Computed values

| formula | system | method | remark | result |
|---|---|---|---|---|
| amorphous Ga-Zn oxide (Ga:Zn = 5:1) | O atom (bonded to 2 Ga and 1 Zn; 3.19 Å from the defect) at interstitial H (charge -1; as H on metal; nearest metals Ga at 1.7 Å, Ga at 1.8 Å, Ga at 2.8 Å, Ga at 3.0 Å and Ga at 3.6 Å) | LAK on r2SCAN geometries | such values missed their lab check; a learned potential made the glass; usually not the lowest form at this charge; includes a lasting rearrangement of the glass | C_Q (e²qQ/h) of ¹⁷O 4.80 MHz |
| In-Ga-O in the amorphous phase (In:Ga at. ratio 3:1) | O atom (bonded to 2 In and 1 Ga at 1.86 to 2.24 Å), defect-free, quenched sample 5 | HSE06 on r2SCAN geometries | such values missed their lab check; a learned potential made the glass; the sign means little, as η is near 1 | C_Q (e²qQ/h) of ¹⁷O 4.60 MHz |
| In-Ga-O in the amorphous phase (In:Ga at. ratio 1:2) | O atom (bonded to 2 In and 1 Ga at 1.85 to 2.35 Å), defect-free, quenched sample 8 | r2SCAN meta-GGA | such values missed their lab check; a learned potential made the glass | C_Q (e²qQ/h) of ¹⁷O 5.50 MHz; EFG asymmetry parameter η 0.33 |
| Ga-Zn-O in the amorphous phase (Ga:Zn at. ratio 1:1) | O atom (bonded to 1 Ga and 3 Zn at 1.89 to 2.10 Å), defect-free, quenched sample 6 | r2SCAN meta-GGA | such values missed their lab check; a learned potential made the glass; the sign means little, as η is near 1 | C_Q (e²qQ/h) of ¹⁷O -3.42 MHz; EFG asymmetry parameter η 0.90 |
| Ga₂O₃ with an amorphous structure | O atom (neighbours Ga at 1.85 Å (which has 4 O), Ga at 1.94 Å (5 O), Ga at 2.05 Å (5 O); 2.5 Å from the defect) at an O vacancy (charge +2; the missing O was bonded to 3 Ga; nearest metals Ga at 2.2 Å, Ga at 2.5 Å, Ga at 2.5 Å, Ga at 3.0 Å and Ga at 3.6 Å) | HSE06 on r2SCAN geometries | such values missed their lab check; a learned potential made the glass | C_Q (e²qQ/h) of ¹⁷O -5.74 MHz; EFG asymmetry parameter η 0.87 |
| non-crystalline In–Ga–Zn oxide with [In]:[Ga]:[Zn] = 5:1:6 | O atom (bonded to 3 In and 1 Ga; 3.58 Å from the defect) at an O vacancy holding two H (charge 0; as two H on metals; the missing O was bonded to 1 In and 2 Zn; nearest metals Zn at 1.9 Å, In at 2.1 Å, Zn at 2.1 Å, Zn at 2.8 Å and Zn at 3.0 Å) | LAK on r2SCAN geometries | such values missed their lab check; a learned potential made the glass; includes a lasting rearrangement of the glass | C_Q (e²qQ/h) of ¹⁷O -1.71 MHz |
| Ga-Zn-O in the amorphous phase (Ga:Zn at. ratio 2:1) | O atom (bonded to 2 Ga and 1 Zn; 3.51 Å from the defect) at interstitial H (charge +1; as a hydroxyl; nearest metals Zn at 2.3 Å, Ga at 2.4 Å, Ga at 2.9 Å, Zn at 3.0 Å and Ga at 3.1 Å) | HSE06 on r2SCAN geometries | such values missed their lab check; a learned potential made the glass; includes a lasting rearrangement of the glass | C_Q (e²qQ/h) of ¹⁷O 5.56 MHz |
| low-density amorphous structure of InGaZnO₄ at 4.75 grams per cubic centimetre | O atom (bonded to 2 In, 1 Ga and 1 Zn; to 1 In, 1 Ga and 1 Zn without the defect; 3.09 Å from the defect) at an O vacancy (charge 0; the missing O was bonded to 2 In and 1 Ga; nearest metals Ga at 1.4 Å, In at 2.0 Å, In at 2.0 Å, Ga at 3.1 Å and Zn at 3.1 Å) | HSE06 on r2SCAN geometries | such values missed their lab check; a learned potential made the glass | C_Q (e²qQ/h) of ¹⁷O -3.24 MHz |
| In-Ga-O in the amorphous phase (In:Ga at. ratio 1:5) | O atom (bonded to 2 In and 2 Ga at 1.93 to 2.40 Å), defect-free, quenched sample 7 | r2SCAN meta-GGA | such values missed their lab check; a learned potential made the glass; the sign means little, as η is near 1 | C_Q (e²qQ/h) of ¹⁷O 2.64 MHz; EFG asymmetry parameter η 1 |
| In-Zn-O in the amorphous phase (In:Zn at. ratio 2:1) | O atom (bonded to 4 In at 2.15 to 2.22 Å), defect-free, quenched sample 7 | r2SCAN meta-GGA | such values missed their lab check; a learned potential made the glass; the sign means little, as η is near 1 | C_Q (e²qQ/h) of ¹⁷O -1.20 MHz; EFG asymmetry parameter η 0.95 |
| non-crystalline In–Ga–Zn oxide with [In]:[Ga]:[Zn] = 3:2:1 | O atom (bonded to 1 In and 2 Ga; 3.30 Å from the defect) at an O vacancy (charge 0; the missing O was bonded to 3 In and 1 Zn; nearest metals In at 1.9 Å, Zn at 1.9 Å, In at 2.1 Å, In at 3.2 Å and Zn at 3.5 Å) | r2SCAN meta-GGA | such values missed their lab check; a learned potential made the glass; it may ionize in a larger cell | C_Q (e²qQ/h) of ¹⁷O 6.30 MHz; EFG asymmetry parameter η 0.09 |
| amorphous Ga-Zn oxide (Ga:Zn = 1:2) | O atom (bonded to 2 Ga and 1 Zn; 2.82 Å from the defect) at an O vacancy holding two H (charge +2; as one H on metal and a hydroxyl; the missing O was bonded to 1 Ga and 3 Zn; nearest metals Zn at 1.7 Å, Zn at 2.0 Å, Zn at 2.9 Å, Ga at 3.0 Å and Zn at 3.1 Å) | HSE06 on r2SCAN geometries | such values missed their lab check; a learned potential made the glass; includes a lasting rearrangement of the glass | C_Q (e²qQ/h) of ¹⁷O 5.35 MHz |
| In-Zn-O in the amorphous phase (In:Zn at. ratio 5:1) | O atom (bonded to 3 In; 3.84 Å from the defect) at interstitial H (charge +1; as a hydroxyl; nearest metals In at 2.6 Å, In at 2.7 Å, In at 2.8 Å, In at 2.9 Å and In at 3.0 Å) | r2SCAN meta-GGA | such values missed their lab check; a learned potential made the glass | C_Q (e²qQ/h) of ¹⁷O -2.85 MHz; EFG asymmetry parameter η 0.57 |
| non-crystalline In–Ga–Zn oxide with [In]:[Ga]:[Zn] = 2:1:3 | O atom (bonded to 1 Ga and 3 Zn; 2.79 Å from the defect) at interstitial H (charge +1; as a hydroxyl; nearest metals In at 2.4 Å, Zn at 2.4 Å, Zn at 2.5 Å, Zn at 2.6 Å and Zn at 2.7 Å) | LAK on r2SCAN geometries | such values missed their lab check; a learned potential made the glass; the sign means little, as η is near 1 | C_Q (e²qQ/h) of ¹⁷O 2.85 MHz |
| amorphous In-Ga-Zn oxide (In:Ga:Zn = 1:1:2) | O atom (bonded to 2 Ga and 2 Zn; to 2 Ga and 1 Zn without the defect; 3.34 Å from the defect) at an O vacancy (charge 0; the missing O was bonded to 1 Ga and 2 Zn; nearest metals Zn at 1.6 Å, Ga at 1.6 Å, Zn at 2.1 Å, Zn at 3.3 Å and Ga at 3.3 Å) | LAK on r2SCAN geometries | such values missed their lab check; a learned potential made the glass; includes a lasting rearrangement of the glass | C_Q (e²qQ/h) of ¹⁷O 3.87 MHz |
| amorphous In-Ga-Zn oxide (In:Ga:Zn = 1:4:1) | O atom (bonded to 3 Ga; 2.95 Å from the defect) at an O vacancy with one H 2.6 Å away (charge -1; as H on metal; the missing O was bonded to 1 In and 2 Ga; the metals nearest to the vacant site are Ga at 1.4 Å, In at 1.9 Å, Ga at 2.1 Å, Zn at 3.1 Å and Ga at 3.4 Å) | LAK on r2SCAN geometries | such values missed their lab check; a learned potential made the glass; metals trap two of the electrons, and in HSE06 such forms are almost never as stable as charge +1 | C_Q (e²qQ/h) of ¹⁷O 5.80 MHz |
| non-crystalline In–Ga–Zn oxide with [In]:[Ga]:[Zn] = 10:1:1 | O atom (bonded to 2 In and 1 Ga; 3.43 Å from the defect) at interstitial H (charge -1; as a hydroxyl; nearest metals In at 2.5 Å, In at 2.6 Å, In at 2.7 Å, In at 2.7 Å and In at 3.0 Å) | LAK on r2SCAN geometries | such values missed their lab check; a learned potential made the glass; it may ionize in a larger cell; metals trap two of the electrons, and in HSE06 such forms are almost never as stable as charge +1; includes a lasting rearrangement of the glass | C_Q (e²qQ/h) of ¹⁷O -4.83 MHz |
| In-Zn-O in the amorphous phase (In:Zn at. ratio 1:2) | O atom (bonded to 2 In and 2 Zn; 3.25 Å from the defect) at an O vacancy (charge +2; the missing O was bonded to 3 In and 1 Zn; nearest metals In at 2.2 Å, Zn at 2.2 Å, In at 2.5 Å, In at 2.5 Å and Zn at 3.2 Å) | HSE06 on r2SCAN geometries | such values missed their lab check; a learned potential made the glass; includes a lasting rearrangement of the glass | C_Q (e²qQ/h) of ¹⁷O -3.26 MHz |
| amorphous In-Ga-Zn oxide (In:Ga:Zn = 2:3:1) | O atom (bonded to 2 In and 1 Ga at 1.86 to 2.18 Å), defect-free, quenched sample 7 | HSE06 on r2SCAN geometries | such values missed their lab check; a learned potential made the glass | C_Q (e²qQ/h) of ¹⁷O 5.29 MHz |
| non-crystalline In–Ga–Zn oxide with [In]:[Ga]:[Zn] = 1:3:6 | O atom (bonded to 1 In and 3 Zn; 2.85 Å from the defect) at an O vacancy with one H 3.7 Å away (charge -1; as H on metal; the missing O was bonded to 1 Ga and 3 Zn; the metals nearest to the vacant site are Ga at 1.3 Å, Ga at 1.7 Å, Zn at 2.3 Å, Zn at 3.3 Å and Zn at 3.4 Å) | LAK on r2SCAN geometries | such values missed their lab check; a learned potential made the glass; metals trap two of the electrons, and in HSE06 such forms are almost never as stable as charge +1 | C_Q (e²qQ/h) of ¹⁷O -2.10 MHz |
| In-Zn-O in the amorphous phase (In:Zn at. ratio 1:3) | O atom (bonded to 1 In and 3 Zn; 3.47 Å from the defect) at an O vacancy (charge +2; the missing O was bonded to 4 Zn; nearest metals Zn at 1.5 Å, Zn at 1.9 Å, Zn at 2.8 Å, Zn at 2.9 Å and Zn at 3.0 Å) | HSE06 on r2SCAN geometries | such values missed their lab check; a learned potential made the glass; includes a lasting rearrangement of the glass | C_Q (e²qQ/h) of ¹⁷O 1.65 MHz |
| In₂O₃ with an amorphous structure | O atom (bonded to 4 In; 2.58 Å from the defect) at an O vacancy (charge 0; the missing O was bonded to 4 In; nearest metals In at 1.8 Å, In at 1.9 Å, In at 2.2 Å, In at 2.9 Å and In at 3.5 Å) | HSE06 on r2SCAN geometries | such values missed their lab check; a learned potential made the glass; it may ionize in a larger cell | C_Q (e²qQ/h) of ¹⁷O 3.16 MHz |
| In-Ga-O in the amorphous phase (In:Ga at. ratio 1:1) | O atom (of a hydroxyl; neighbours Ga at 1.88 Å (which has 4 O), In at 2.12 Å (6 O); H at 0.994 Å; 0.99 Å from the defect) at interstitial H (charge +1; as a hydroxyl; nearest metals Ga at 2.5 Å, In at 2.7 Å, In at 2.7 Å, Ga at 2.8 Å and In at 3.1 Å) | r2SCAN meta-GGA | such values missed their lab check; a learned potential made the glass | C_Q (e²qQ/h) of ¹⁷O 5.92 MHz; EFG asymmetry parameter η 0.76 |
| In-Ga-O in the amorphous phase (In:Ga at. ratio 2:1) | O atom (bonded to 2 In and 2 Ga; 2.80 Å from the defect) at an O vacancy with one H 4.4 Å away (charge +1; as H on metal; the missing O was bonded to 1 In and 2 Ga; the metals nearest to the vacant site are Ga at 2.1 Å, Ga at 2.5 Å, In at 2.7 Å, In at 3.1 Å and Ga at 3.2 Å) | r2SCAN meta-GGA | such values missed their lab check; a learned potential made the glass | C_Q (e²qQ/h) of ¹⁷O -1.55 MHz; EFG asymmetry parameter η 0.52 |
| non-crystalline In–Ga–Zn oxide with [In]:[Ga]:[Zn] = 3:1:1 | O atom (bonded to 3 In and 1 Ga; 3.59 Å from the defect) at an O vacancy holding two H (charge +2; as one H on metal and a hydroxyl; the missing O was bonded to 4 In; nearest metals In at 2.1 Å, In at 2.5 Å, In at 2.6 Å, In at 3.1 Å and In at 3.7 Å) | r2SCAN meta-GGA | such values missed their lab check; a learned potential made the glass | C_Q (e²qQ/h) of ¹⁷O 2.38 MHz; EFG asymmetry parameter η 0.47 |